Simulation summary

1. Mo2Al in P-3m1: PET-MAD-S 1.6 (machine-learned potential) shear modulus (Hill average) 120.3 GPa, Young's modulus (Hill average) 304.6 GPa, elastic constant C11 371.9 GPa, elastic constant C12 145.1 GPa, elastic constant C13 125.9 GPa, elastic constant C33 417.4 GPa
2. hexagonal PtAu3 in P-6m2, substitutional Co impurity at the Pt site, 1 in 9: r²SCAN (remark: doubtful: the run may have ended in a false, metastable or unconverged electronic or spin state) substitution energy 0.47 eV
3. MgLaAgIn in F-43m, (110) surface, 5.1 Å film: r²SCAN surface energy 0.83 J/m²
4. orthorhombic Ta4Ga2N in Pbam: GGA-PBEsol elastic Debye temperature 380.7 K